Formula  Case  Theory  Remark  Result
H/Si(100)-(2×1) (two H per dimer, one on each atom)  one impact of a neutral 25 eV Ar atom, incident along the normal, on a line that passes 1.92 Å from Si 1.2 Å below the top and 0.14 Å from Si 2.5 Å below the top, slab at 0 K, depths below the host's highest atom, negative above it  r²SCAN molecular dynamics  one trajectory, not a mean  gain in potential energy (at 40.2 fs) 13.77 eV; gain in potential energy (at 42.1 fs) 13.11 eV; gain in potential energy (at 166.7 fs) 18.51 eV; gain in potential energy (at 292.1 fs) 14.06 eV; gain in potential energy (at 417.5 fs) 12.40 eV; gain in potential energy (at 542.9 fs) 10.66 eV
bare W(100)  one impact of a neutral 25 eV He atom, incident along the normal, on a line that passes 1.08 Å from W at the top and 1.44 Å from W 1.5 Å below the top, slab at 0 K, depths below the host's highest atom, negative above it  r²SCAN molecular dynamics  one trajectory, not a mean  gain in potential energy (at 12.4 fs) 6.42 eV; gain in potential energy (at 15.1 fs) 15.68 eV; gain in potential energy (at 19.1 fs) 17.62 eV; gain in potential energy (at 20.6 fs) 9.25 eV; gain in potential energy (at 28.7 fs) 10.41 eV; gain in potential energy (at 33.5 fs) 1.61 eV
HfO2(-111) (monoclinic, fluorinated, 18.3 F/nm²)  one impact of a neutral 5 eV F atom, projectile launched perpendicular to the surface, aimed to miss fluorine at height 1.0 Å by 1.14 Å and hafnium at depth 0.5 Å by 1.30 Å, 0 K substrate, negative depths lie above the highest host atom  r²SCAN molecular dynamics  the total energy wasn't well conserved; one trajectory, not a mean  gain in potential energy (at 1.3 fs) -0.03 eV; gain in potential energy (at 10.1 fs) -0.08 eV; gain in potential energy (at 18.9 fs) 0.34 eV; gain in potential energy (at 25.9 fs) 1.18 eV; gain in potential energy (at 29.1 fs) 0.93 eV; gain in potential energy (at 40.8 fs) 1.31 eV
clean Pt(111) surface  one impact of a neutral 14.3 eV Xe atom, target at 0 K, bombarded at 45° to the normal, line of incidence 1.69 and 0.41 Å from two Pt atoms in the top surface plane, depth zero at the highest host atom, negative on the vacuum side  r²SCAN molecular dynamics  one trajectory, not a mean  gain in potential energy (at 77.5 fs) 3.75 eV; gain in potential energy (at 91.4 fs) 2.74 eV; gain in potential energy (at 128.8 fs) 3.11 eV; gain in potential energy (at 165.8 fs) 3.20 eV; gain in potential energy (at 202.2 fs) 3.33 eV; gain in potential energy (at 238.6 fs) 3.19 eV
Si0.5Ge0.5(100)-(2×1):H surface with one H bonded to each dimer atom  recoil ejection of H from the surface, single trajectory, topmost H bonded to 1 surface Ge atom and given 3.324 eV of kinetic energy along the outward normal, 1.22 nm² supercell, T = 0 K  r²SCAN molecular dynamics  -  gain in potential energy (at 2.26 fs) 1.00 eV; gain in potential energy (at 5.23 fs) 2.24 eV; gain in potential energy (at 9.63 fs) 2.79 eV; gain in potential energy (at 15.85 fs) 3.02 eV
β-Si3N4(0001) with 6.0 F and 6.0 NH per nm²  recoil ejection of SiF from the surface, kick 25° from the outward normal at a random open azimuth to the group SiF as a whole, which has 3 Si-N bonds to the surface and whose Si lies 1.28 Å below the highest atom, 1.50 nm² cell at 0 K, one trajectory after a recoil of 21.89 eV  r²SCAN molecular dynamics  -  gain in potential energy (at 69.57 fs) 14.67 eV; gain in potential energy (at 92.06 fs) 15.80 eV; gain in potential energy (at 125.03 fs) 15.46 eV
bare Cu(111)  one impact of a neutral 5 eV H atom, incident along the normal, on a line that passes 0.71 Å from Cu at the top and 1.90 Å from Cu at the top, slab at 0 K, depths below the host's highest atom, negative above it  r²SCAN molecular dynamics  the total energy wasn't well conserved; one trajectory, not a mean; leaves out the loss to the electrons, which may be larger  gain in potential energy (at 0.3 fs) -0.10 eV; gain in potential energy (at 2.2 fs) -1.08 eV; gain in potential energy (at 4 fs) -2.16 eV; gain in potential energy (at 5.8 fs) -0.36 eV; gain in potential energy (at 6.7 fs) 1.61 eV; gain in potential energy (at 8 fs) -1.13 eV
(0001) face of graphite  one impact of a neutral 5 eV Ar atom, target at 0 K, bombarded at 45° to the normal, line of incidence 1.26 and 0.43 Å from two C atoms in the top surface plane, depth zero at the highest host atom, negative on the vacuum side  r²SCAN molecular dynamics  the total energy wasn't well conserved; one trajectory, not a mean  gain in potential energy (at 1.3 fs) -0.03 eV; gain in potential energy (at 15.6 fs) 0.08 eV; gain in potential energy (at 28.6 fs) 0.65 eV; gain in potential energy (at 44.2 fs) 1.71 eV; gain in potential energy (at 62.4 fs) 1.81 eV; gain in potential energy (at 80.6 fs) 1.55 eV
amorphous SiO2 (1.4 free OH nm⁻²)  recoil ejection of O from the surface, PKA: O with 2 O–Si bonds to the surface, depth from topmost atom: 0.64 Å, E_PKA = 11.25 eV, direction: outward normal, cell: 1.45 nm², temperature: 0 K, one trajectory  r²SCAN molecular dynamics  a learned potential made the glass  gain in potential energy (at 4.75 fs) 1.92 eV; gain in potential energy (at 10.37 fs) 5.44 eV; gain in potential energy (at 18.17 fs) 8.15 eV; gain in potential energy (at 27.17 fs) 9.09 eV; gain in potential energy (at 40.67 fs) 9.64 eV; gain in potential energy (at 57.17 fs) 9.84 eV
bare AlN(10-10) slab  recoil ejection of N from the surface, 11.28 eV N recoil perpendicular to and away from the surface, outermost site, 3 N–Al surface bonds, cell area 0.93 nm², 0 K, one run  r²SCAN molecular dynamics  -  gain in potential energy (at 51.02 fs) 8.77 eV; gain in potential energy (at 61.87 fs) 9.15 eV; gain in potential energy (at 75.2 fs) 9.37 eV